With DFT (r2SCAN), we obtain for strontium silicofluoride in P42/mcm a total magnetic moment per atom of 0.00 μB per atom.
With HSEsol, we obtain for B2 Ba1 Si1 Te6 in P1 a total magnetic moment per atom of 0.00 μB per atom.
Calculations on (CNCl)(CCl4) in P21/m with r²SCAN+D4 yield a total magnetic moment per atom of 0.00 μB per atom.
With DFT (r2SCAN), we obtain for La2InGa2 in Cmmm a total magnetic moment per atom of 0.00 μB per atom.
Calculations on Na2MnH2O in Cc with DFT (r2SCAN) yield a total magnetic moment per atom of 0.00 μB per atom.
With r²SCAN+rVV10, we obtain for K2CuP in Cmcm a total magnetic moment per atom of 0.00 μB per atom.
Calculations on Rb2HgZnF6 (rubidium mercury zinc fluoride) in Fm-3m with DFT (r2SCAN) yield a total magnetic moment per atom of 0.00 μB per atom.
With r²SCAN+U, we obtain for Cs4Ni3F10 (cesium nickel fluoride) in Cmce a total magnetic moment per atom of 0.00 μB per atom.
Calculations on Ti4Mn6NiSi (titanium manganese nickel silicide) in P-3m1 with DFT (r2SCAN) yield a total magnetic moment per atom of 1.09 μB per atom.
Calculations on Lu2 O4 Sb1 Zr1 in P4/mmm with DFT (r2SCAN) yield a total magnetic moment per atom of 0.00 μB per atom.
Calculations on B1 Be1 Na1 P2 in I-4m2 with DFT (r2SCAN) yield a total magnetic moment per atom of 0.00 μB per atom.
Calculations on LiRuRhSb in P4/nmm with DFT (r2SCAN) yield a total magnetic moment per atom of 0.00 μB per atom.
Calculations on SrMnSb2 (strontium manganese antimonide) in Imm2 with r²SCAN+rVV10 yield a total magnetic moment per atom of 0.00 μB per atom.
Calculations on Zn2SnGeN4 in P-42m with DFT (r2SCAN) yield a total magnetic moment per atom of 0.00 μB per atom.
With DFT (PBE), we obtain for Ca3La2Tl3 in P63/mcm a total magnetic moment per atom of 0.00 μB per atom.
With DFT (r2SCAN), we obtain for antimony telluride iodide in Pnma a total magnetic moment per atom of 0.00 μB per atom.
With r²SCANh, we obtain for Cu3PSe2S2 in Pmn21 a total magnetic moment per atom of 0.00 μB per atom.
With DFT (r2SCAN), we obtain for K2EuTa2O7 (potassium europium tantalum oxide) in I4/mmm a total magnetic moment per atom of 0.00 μB per atom.
With DFT (r2SCAN), we obtain for barium titanium oxide in Cmc21 a total magnetic moment per atom of 0.00 μB per atom.
With DFT (r2SCAN), we obtain for Mn4B3C in Pm a total magnetic moment per atom of 1.10 μB per atom.
Calculations on silver antimony disulfide in Fd-3m with DFT (r2SCAN) yield a total magnetic moment per atom of 0.00 μB per atom.
Calculations on RbBaCuC4 in R3m with hybrid DFT (HSE06) yield a total magnetic moment per atom of 0.00 μB per atom.
With DFT (r2SCAN), we obtain for Ba1 Cu1 Ga1 La1 O5 in Cc a total magnetic moment per atom of 0.00 μB per atom.
With r²SCAN+U, we obtain for AlMo3O6 in R-3 a total magnetic moment per atom of 0.00 μB per atom.